Calculated properties

formula  space group  case  method  remark  result
K3ScSi2O7  P63/mmc  electrons  HSE06 with spin–orbit coupling  -  maximum PF/τ at 900 K 16 ×10¹⁰ W/(m K² s)
CaAl2Si2-type BaCd2As2  P-3m1  electrons  HSE06 with spin–orbit coupling  -  maximum PF/τ at 300 K 5.9 ×10¹⁰ W/(m K² s); maximum PF/τ at 600 K 18 ×10¹⁰ W/(m K² s); maximum PF/τ at 900 K 44 ×10¹⁰ W/(m K² s)
Ba2MgBiSb  Cmc21  electron transport  r2SCAN with spin–orbit coupling  The undoped crystal's own electrons and holes change the coefficient by 10 μV/K or more up to 10¹⁸ per cm³ at 900 K, and the second set's often at heavier doping and lower temperature too. Those values hang on the gap, and on giving electrons and holes the same relaxation time. r2SCAN usually makes a gap too narrow. HSE06 gives these bands a gap of 0.82 eV  maximum power factor divided by relaxation time at 600 K with a Seebeck coefficient magnitude of at least 100 μV/K 10 ×10¹⁰ W/(m K² s); maximum power factor divided by relaxation time at 900 K with a Seebeck coefficient magnitude of at least 100 μV/K 20 ×10¹⁰ W/(m K² s)
Ge3TeSe2  P3m1  electron transport  HSE06 with spin–orbit coupling  -  maximum power factor divided by relaxation time at 600 K with a Seebeck coefficient magnitude of at least 100 μV/K 35 ×10¹⁰ W/(m K² s)
Mo2Se3S  P-6m2  electron transport  r2SCAN with spin–orbit coupling  The undoped crystal's own electrons and holes change the coefficient by 10 μV/K or more up to 10¹⁸ per cm³ at 600 K and up to 10¹⁹ at 900 K, and the second set's often at heavier doping and lower temperature too. Those values hang on the gap, and on giving electrons and holes the same relaxation time. r2SCAN usually makes a gap too narrow  maximum PF/τ at 300 K 4.3 ×10¹⁰ W/(m K² s); maximum PF/τ at 600 K 8.0 ×10¹⁰ W/(m K² s); maximum PF/τ at 900 K 11 ×10¹⁰ W/(m K² s)
ferroselite (iron diselenide)  -  p-type transport  HSE06 with spin–orbit coupling  -  maximum PF/τ at 300 K 5.9 ×10¹⁰ W/(m K² s); maximum PF/τ at 600 K 15 ×10¹⁰ W/(m K² s); maximum PF/τ at 900 K 26 ×10¹⁰ W/(m K² s)
RbLiZn2O3  P42/mnm  p-type transport  r2SCAN with spin–orbit coupling  -  maximum PF/τ at 300 K 12 ×10¹⁰ W/(m K² s); maximum PF/τ at 600 K 21 ×10¹⁰ W/(m K² s); maximum PF/τ at 900 K 26 ×10¹⁰ W/(m K² s)
Ge3Si13  P1  electron transport  HSE06 with spin–orbit coupling  -  maximum PF/τ at 900 K 77 ×10¹⁰ W/(m K² s)
Ba3La4O9  R3  p-type transport  HSE06 with spin–orbit coupling  -  maximum PF/τ at 900 K 15 ×10¹⁰ W/(m K² s)
AgCuCdSnSe4  I-4  p-type transport  HSE06 with spin–orbit coupling  -  maximum power factor divided by relaxation time at 300 K with a Seebeck coefficient magnitude of at least 100 μV/K 7.5 ×10¹⁰ W/(m K² s)
HfZr2Se6  P-3m1  p-type transport  HSE06 with spin–orbit coupling  -  maximum PF/τ at 300 K 7.5 ×10¹⁰ W/(m K² s); maximum PF/τ at 600 K 22 ×10¹⁰ W/(m K² s); maximum PF/τ at 900 K 37 ×10¹⁰ W/(m K² s)
δ-germanium disulfide  I41/acd  electron transport  r2SCAN with spin–orbit coupling  -  maximum PF/τ at 900 K 29 ×10¹⁰ W/(m K² s)
WMo3Se4S4  P3m1  holes  HSE06 with spin–orbit coupling  -  maximum PF/τ at 300 K 6.1 ×10¹⁰ W/(m K² s); maximum PF/τ at 600 K 15 ×10¹⁰ W/(m K² s); maximum PF/τ at 900 K 27 ×10¹⁰ W/(m K² s)
Sn4SeS3  Pm  p-type transport  r2SCAN with spin–orbit coupling  The undoped crystal's own electrons and holes change the coefficient by 10 μV/K or more up to 10¹⁸ per cm³ at 900 K, and the second set's often at heavier doping and lower temperature too. Those values hang on the gap, and on giving electrons and holes the same relaxation time. r2SCAN usually makes a gap too narrow. HSE06 gives these bands a gap of 0.99 eV  maximum PF/τ at 600 K 18 ×10¹⁰ W/(m K² s)
SrMo2O4(AsO4)2  P21/c  p-type transport  r2SCAN with spin–orbit coupling  The holes are so heavy that they may hop rather than move in bands, which the calculation assumes  maximum PF/τ at 900 K 8.6 ×10¹⁰ W/(m K² s)
vacancy-ordered double perovskite rubidium hexaiodoplatinate  -  p-type transport  HSE06 with spin–orbit coupling  -  maximum power factor divided by relaxation time at 300 K with a Seebeck coefficient magnitude of at least 100 μV/K 14 ×10¹⁰ W/(m K² s)
berlinite (AlPO4)  P3121  holes  r2SCAN with spin–orbit coupling  The holes are so heavy that they may hop rather than move in bands, which the calculation assumes  maximum PF/τ at 300 K 14 ×10¹⁰ W/(m K² s); maximum PF/τ at 600 K 16 ×10¹⁰ W/(m K² s); maximum PF/τ at 900 K 16 ×10¹⁰ W/(m K² s)
Ba3SrCa2W2O12  P1  holes  HSE06 with spin–orbit coupling  -  maximum PF/τ at 300 K 19 ×10¹⁰ W/(m K² s); maximum PF/τ at 600 K 24 ×10¹⁰ W/(m K² s); maximum PF/τ at 900 K 26 ×10¹⁰ W/(m K² s)
Zr2FePdBi2  I-42d  holes  HSE06 with spin–orbit coupling  -  maximum PF/τ at 300 K 18 ×10¹⁰ W/(m K² s); maximum PF/τ at 600 K 50 ×10¹⁰ W/(m K² s); maximum PF/τ at 900 K 69 ×10¹⁰ W/(m K² s)
CdIn4As4Se  R3m  p-type transport  HSE06 with spin–orbit coupling  -  maximum power factor divided by relaxation time at 900 K with a Seebeck coefficient magnitude of at least 100 μV/K 27 ×10¹⁰ W/(m K² s)
LiTcO4·3H2O  P63mc  p-type transport  HSE06 with spin–orbit coupling  The holes are so heavy that they may hop rather than move in bands, which the calculation assumes  maximum PF/τ at 300 K 12 ×10¹⁰ W/(m K² s)
Bi2MgSe4  R-3m  holes  HSE06 with spin–orbit coupling  -  maximum PF/τ at 600 K 9.6 ×10¹⁰ W/(m K² s); maximum PF/τ at 900 K 29 ×10¹⁰ W/(m K² s)
low kalsilite (KAlSiO4)  -  p-type transport  HSE06 with spin–orbit coupling  -  maximum PF/τ at 300 K 19 ×10¹⁰ W/(m K² s); maximum PF/τ at 600 K 33 ×10¹⁰ W/(m K² s); maximum PF/τ at 900 K 38 ×10¹⁰ W/(m K² s)
potassium thiobenzoate (C7H5KOS)  C2/c  electron transport  r2SCAN with spin–orbit coupling  -  maximum PF/τ at 300 K 4.0 ×10¹⁰ W/(m K² s); maximum PF/τ at 600 K 7.0 ×10¹⁰ W/(m K² s)
Ba2BN2F  Pnma  p-type transport  HSE06 with spin–orbit coupling  -  maximum PF/τ at 900 K 28 ×10¹⁰ W/(m K² s)
AlPSe4  P-42c  electron transport  HSE06 with spin–orbit coupling  -  maximum PF/τ at 300 K 3.6 ×10¹⁰ W/(m K² s); maximum PF/τ at 600 K 8.9 ×10¹⁰ W/(m K² s); maximum PF/τ at 900 K 13 ×10¹⁰ W/(m K² s)
Ca3Si3O8(OH)2  P-1  holes  HSE06 with spin–orbit coupling  The holes are so heavy that they may hop rather than move in bands, which the calculation assumes  maximum PF/τ at 900 K 5.6 ×10¹⁰ W/(m K² s)
Bi2Ge3Te6  R-3m  electron transport  HSE06 with spin–orbit coupling  -  maximum power factor divided by relaxation time at 300 K with a Seebeck coefficient magnitude of at least 100 μV/K 3.0 ×10¹⁰ W/(m K² s)
dipotassium rhodizonate (KC3O3)  -  p-type transport  HSE06 with spin–orbit coupling  -  maximum PF/τ at 300 K 7.5 ×10¹⁰ W/(m K² s); maximum PF/τ at 600 K 7.8 ×10¹⁰ W/(m K² s); maximum PF/τ at 900 K 6.9 ×10¹⁰ W/(m K² s)
Sr4V2O9  P-3c1  electron transport  HSE06 with spin–orbit coupling  The electrons are so heavy that they may hop rather than move in bands, which the calculation assumes  maximum PF/τ at 300 K 6.7 ×10¹⁰ W/(m K² s); maximum PF/τ at 600 K 6.8 ×10¹⁰ W/(m K² s); maximum PF/τ at 900 K 6.8 ×10¹⁰ W/(m K² s)
rubidium disilicate (Rb2Si2O5)  C2/c  electron transport  r2SCAN with spin–orbit coupling  -  maximum PF/τ at 600 K 8.0 ×10¹⁰ W/(m K² s)
BaSr2Te3  P-3m1  holes  r2SCAN with spin–orbit coupling  -  maximum PF/τ at 900 K 26 ×10¹⁰ W/(m K² s)